First-principles data

Within r2SCAN, interphase-boundary diffusion of Ru along coincidence-matched Rh(111)/Ta-terminated WC-prototype TaN(0001) (16:13 surface unit cells, twist angle 13.9°, in-plane strain in TaN of 1.5% and 1.5%) (remark: this method missed its lab check; an idealized interface; not relaxed in its magnetic state) is found to have a ΔE for moving the solute from its most stable bulk Rh site to the segregation site (negative = downhill) of 0.08 eV. Within r2SCAN, B diffusion along the Σ7 (321)[-111] symmetric tilt grain boundary in fcc Rh (remark: this method missed its lab check) is found to have a ΔE for moving the solute from its most stable bulk Rh site to the segregation site (negative = downhill) of -1.06 eV. P interface diffusion at the Rh(111) ∥ β-Si$_3$N$_4$(0001) CSL interface (25:3 surface unit cells, twist angle 30°, in-plane strain in Si$_3$N$_4$ of 2% and 2%) was studied in r2SCAN (remark: this method missed its lab check; an idealized interface), where its ΔE for moving the solute from its most stable bulk Rh site to the segregation site (negative = downhill) equals -1.88 eV. Within r2SCAN, Y diffusion along the Rh(111)/Ti-terminated TiN(111) coincidence interface (16:13 surface unit cells, twist angle 13.9°, in-plane strain in TiN of -0.4% and -0.4%) (remark: this method missed its lab check; an idealized interface) is found to have a ΔE for moving the solute from its most stable bulk Rh site to the segregation site (negative = downhill) of -0.25 eV. Within PBEsol, Cl diffusion along the coincidence interface of Rh(111) with Si-terminated 3C-SiC(111) (matched at 4:3 surface cells, rotated by 30°, SiC strained by 0.7% and 0.7%) (remark: the same calculation in r2SCAN missed its lab check; an idealized interface) is found to have a ΔE for moving the solute from its most stable bulk Rh site to the segregation site (negative = downhill) of -0.92 eV. F diffusion along the coincidence interface of Rh(111) with bcc Ta(110) (6:5 coincidence cell, rotation angle 19.5°, Ta strained by -0.4% and -2.4%) was studied in PBEsol (remark: the same calculation in r2SCAN missed its lab check; an idealized interface; metastable, as the host can rebuild around the defect; the defect probably lies lower away from the interface), where its ΔE for moving the solute from its most stable bulk Rh site to the segregation site (negative = downhill) equals -1.53 eV. diffusion of Hf along the Rh(111)–α-quartz SiO$_2$(0001) coincidence boundary, SiO$_2$ being O-terminated (13:4 surface unit cells, twist angle 13.9°, in-plane strain in SiO$_2$ of -1.5% and -1.5%) was studied in r2SCAN (remark: this method missed its lab check; an idealized interface; metastable, as the host can rebuild around the defect), where its ΔE for moving the solute from its most stable bulk Rh site to the segregation site (negative = downhill) equals -2.53 eV. Within RPBE, Pd diffusion along the coincidence interface of Rh(111) with Al-terminated α-Al2O3(0001) (matched at 3:1 surface cells, rotated by 30°, Al2O3 strained by -2.2% and -2.2%) (remark: the same calculation in r2SCAN missed its lab check; an idealized interface; the cell's two interfaces act on each other across the thin layer) is found to have a ΔE for moving the solute from its most stable bulk Rh site to the segregation site (negative = downhill) of -0.21 eV.